1. Mn2Ru4SiGe in P4/mmm: optB88-vdW (remark: doubtful: it includes the strain energy of another functional's geometry) E_f -0.27 eV per atom
2. Sc5In4Tl in P4/mmm: OFR2 (remark: doubtful: it includes the strain energy of another functional's geometry) E_f -0.46 eV per atom